formula & space group & case & measured & functional & remark & result \\
\hline
NiSeO$_3$ & Pnma, No. 62 & - & ordered moment 2.11 μB (perovskite, for Ni, 2.3 K, neutron powder diffraction) & DFT (PBEsol) & not the ground state & maximum spin magnetic moment on a single atom 1.580 Bohr magnetons \\
Cu$_6$BiPS$_8$ & F-43m, No. 216 & - & - & SOGGA11 & - & density of states N(E) averaged over approximately E$_F$ ± 0.4 eV 0.473 states/eV per atom; mixing energy relative to Cu$_3$BiS$_4$ and Cu$_3$PS$_4$ in the P-43m structure 41.16 meV atom⁻¹ \\
YNbSi (yttrium niobium silicide) & I4/mmm, No. 139 & - & - & HISS & - & density of states N(E) averaged over approximately E$_F$ ± 0.2 eV 0.726 states/eV per atom \\
TiV2Mn & Immm & (100) surface, 5.8 Å film & - & DFT (PBEsol) & - & magnetic moment per atom 0.6 μ_B/atom \\
Pd-Ag compound Pd$_2$Ag$_7$ & P-31m, No. 162 & gold-on-silver substitution (Au$_\text{Ag}$) (next to 10 Ag and 2 Pd), substitution level 1/21 & - & r2SCAN meta-GGA & - & a 4.983 angstrom; length of lattice vector c 6.968 angstrom; mean dopant–neighbour distance over the 12 closest atoms 2.875 angstrom; relative change in volume per atom 0.090 % \\
HfZrPd2Cu2Al2 & P-4m2 & neutral Hf vacancy, 32-atom cell, from the pure elements & - & r2SCAN meta-GGA & - & E$_f$ 1.7 eV \\
Ti$_6$GeSi$_2$ & P31m, No. 157 & manganese-on-titanium substitution (Mn$_\text{Ti}$) (11-fold site), substitution level 1/18 & - & HSE06 hybrid DFT & - & spin polarization near the Fermi level 3.60 %; M$_{tot}$ per cell 2.413 Bohr magnetons; maximum spin magnetic moment on a single atom 4.177 Bohr magnetons \\
Pt2NiAl4 & R-3m & - & - & r2SCAN meta-GGA & - & E$_f$ -0.9 eV/atom \\
Ta-Pt-Ag compound Ta$_2$Pt$_9$Ag & P4/mmm, No. 123 & neutral vacancy on the tantalum sublattice (V$_\text{Ta}$), pure-element reservoirs, 24-atom supercell & - & MACE-MPA-0 (machine-learned potential) & - & E$_f$ 3.1 eV \\
MgCdHg$_2$Te$_4$ (magnesium cadmium mercury telluride) & R3m, No. 160 & (11-20) face, 11.5 Å thick film & - & WC & doubtful: it includes the strain energy of another functional's geometry & surface energy 0.3 J m-2 \\
Pt-Pd-Zn compound Pt$_4$PdZn$_5$ & P4/mmm, No. 123 & (110) face, 4.0 Å thick film & - & r²SCAN+SOC & - & density of states N(E) averaged over approximately E$_F$ ± 0.2 eV 0.349 states/eV per atom \\
Sc-Ag-Zn compound Sc$_4$AgZn & P4/mmm, No. 123 & aluminum-on-zinc substitution (Al$_\text{Zn}$), substitution level 1/4 & - & r2SCAN meta-GGA & - & a 3.295 angstrom; length of lattice vector c 11.87 angstrom; mean dopant–neighbour distance over the 8 closest atoms 2.906 angstrom; relative change in volume per atom 0.341 % \\